[Boltzmann equation in r2SCAN+U] CaMg6MnO8 in P4/mmm (remark: without scattering by spins): ratio of κph along the most conductive direction to that along the least conductive (300 K, Boltzmann equation, r²SCAN+U) = 1.03, r2SCAN+U BTE phonon thermal conductivity κph in the direction of poorest heat conduction at 300 K = 13.99 W/m·K, Tr(κph)/3 at 300 K from the phonon Boltzmann equation at the r2SCAN+U level = 14.31 W/m·K, orientationally averaged lattice contribution to the thermal conductivity for a crystallite size of 20 nm at 300 K (DFT+U, r2SCAN functional) = 4.96 W/m·K
[Boltzmann equation in r2SCAN+U] MnGeO3 in C2/c (remark: without scattering by spins): ratio of κph along the most conductive direction to that along the least conductive (300 K, Boltzmann equation, r²SCAN+U) = 1.70, r2SCAN+U BTE phonon thermal conductivity κph in the direction of poorest heat conduction at 300 K = 4.47 W/m·K, Tr(κph)/3 at 300 K from the phonon Boltzmann equation at the r2SCAN+U level = 5.53 W/m·K, orientationally averaged lattice contribution to the thermal conductivity for a crystallite size of 20 nm at 300 K (DFT+U, r2SCAN functional) = 2.57 W/m·K
[Boltzmann equation in r2SCAN+U] ScV2O6 in Cm (remark: without scattering by spins): ratio of κph along the most conductive direction to that along the least conductive (300 K, Boltzmann equation, r²SCAN+U) = 2.37, r2SCAN+U BTE phonon thermal conductivity κph in the direction of poorest heat conduction at 300 K = 1.51 W/m·K, Tr(κph)/3 at 300 K from the phonon Boltzmann equation at the r2SCAN+U level = 2.84 W/m·K, orientationally averaged lattice contribution to the thermal conductivity for a crystallite size of 20 nm at 300 K (DFT+U, r2SCAN functional) = 2.03 W/m·K
[Boltzmann equation in r2SCAN+U] TiV2O4 in Fd-3m (remark: without scattering by spins): ratio of κph along the most conductive direction to that along the least conductive (300 K, Boltzmann equation, r²SCAN+U) = 1.00, r2SCAN+U BTE phonon thermal conductivity κph in the direction of poorest heat conduction at 300 K = 29.85 W/m·K, Tr(κph)/3 at 300 K from the phonon Boltzmann equation at the r2SCAN+U level = 29.85 W/m·K